{"formula": "nickel monoaluminide (NiAl)", "sg": "Pm3̄m", "case": "S bound to the Al vacancy, 8 Ni and 6 Al around the sulfur atom", "xc": "r2SCAN", "Bader charge of S [e]": -0.75, "Bader volume of S [Å³]": 14.8}
{"formula": "alpha-quartz silicon(IV) oxide", "sg": "P3₂21", "case": "complex of a Mg dopant on a Si site and a S dopant on an O site, charge -2, atom: S with 1 Si at 2.00 Å and 1 Mg at 2.37 Å, part of the defect", "xc": "r2SCAN", "Bader charge of S (ground state) [e]": -1.42}
{"formula": "clean (101̄0)-oriented AlN surface", "case": "S atom (in F3S; bonded to 3 F, and to N of the surface) of reacted SF6 (split into F3S (on N) and 3 × F (on Al)), surface coverage 1.08 nm⁻²", "xc": "r²SCAN on r²SCAN+rVV10 geometries", "remark": "other products may be lower", "Bader charge of S (ground state) [e]": 3.69}
{"formula": "Al₂O₃(0001) (α phase, clean surface)", "case": "S atom (bonded to 2 H, and to Al of the surface; donating an H bond to O) of intact adsorbed H2S, surface coverage 0.73 nm⁻²", "xc": "r²SCAN on r²SCAN+rVV10 geometries", "remark": "at best metastable, as a reacted form is lower", "Bader charge of S (ground state) [e]": -0.16, "Bader charge of S (with the core hole, counting its charge) [e]": -0.14, "adsorbate's gain of Bader electrons with the core hole (which overstates the charge transfer)": 0.21}